{"compound": "Sc2GeS", "space_group": "I-42d", "method": "r2SCAN", "hole mass (harmonic mean over directions) [m_e]": 1.167}
{"compound": "CuAu-type InCuS2", "method": "r²SCAN+D3(BJ)", "hole mass (harmonic mean over directions) [m_e]": 0.239, "experimental value": "InCuS2 (roquesite, I-42d): hole mass 1.3 m_e (Hall effect)"}
{"compound": "HfCrSi2C4", "space_group": "P3m1", "method": "HSE06", "remark": "doubtful", "hole mass (harmonic mean over directions) [m_e]": 0.613}
{"compound": "LiK2AgO2", "space_group": "I4/mmm", "method": "r2SCAN", "hole mass (harmonic mean over directions) [m_e]": 2.018}
{"compound": "Al2WO6", "space_group": "P-31m", "method": "r²SCAN+D3(BJ)-ATM", "hole mass (harmonic mean over directions) [m_e]": 0.819}
{"compound": "Sb2S5", "space_group": "Fdd2", "method": "BLYP", "hole mass (harmonic mean over directions) [m_e]": 1.461}
{"compound": "Ga3AlPSb3", "space_group": "Amm2", "method": "TASK", "hole mass (harmonic mean over directions) [m_e]": 0.120}
{"compound": "SnZn4S5", "space_group": "Imm2", "method": "PBEsol", "hole mass (harmonic mean over directions) [m_e]": 1.556}
{"compound": "SrHN", "space_group": "I4mm", "method": "r²SCAN+D3(BJ)", "hole mass (harmonic mean over directions) [m_e]": 0.875}
{"compound": "Ba3Mg3AsP2H3", "space_group": "R3", "method": "PBEsol", "hole mass (harmonic mean over directions) [m_e]": 0.474, "shear modulus (Hill average) [GPa]": 29.17, "Young's modulus (Hill average) [GPa]": 71.09, "elastic constant C11 [GPa]": 109.0, "elastic constant C12 [GPa]": 44.94}
{"compound": "ZnCdGe2P3As", "space_group": "P1", "method": "PBEsol", "hole mass (harmonic mean over directions) [m_e]": 0.161}
{"compound": "ZnSnSeO6", "space_group": "P312", "method": "v2-sregTM", "remark": "doubtful", "hole mass (harmonic mean over directions) [m_e]": 3.646}
{"compound": "ScPtP", "space_group": "F-43m", "method": "LAK", "remark": "doubtful: the gap is so narrow that the bands may be inverted", "hole mass (harmonic mean over directions) [m_e]": 0.093}
{"compound": "InGa3Al2N6", "space_group": "Pmm2", "method": "LDA", "hole mass (harmonic mean over directions) [m_e]": 0.856}
{"compound": "Pb3WO6", "space_group": "C2/m", "method": "r2SCAN", "hole mass (harmonic mean over directions) [m_e]": 0.568, "highest zone-centre vibration of the computed cell [cm⁻¹]": 781.8}
{"compound": "strontium nitride bromide", "space_group": "R3m", "method": "PBEsol", "remark": "doubtful: two programs disagree under PBEsol", "hole mass (harmonic mean over directions) [m_e]": 3.225}